- Rh(0001) (P6<sub>3</sub>/mmc), top layer Rh, then Rh: r²SCAN mean surface energy γ 2.25 J m-2, azimuthally averaged mean surface stress (tensile > 0) 3.1 N/m
- GdInO3 (P63cm), (10-10) surface, ending in O over GdInO, O and GdInO3, from the bulk band edges: HSE ionisation energy 6.1 eV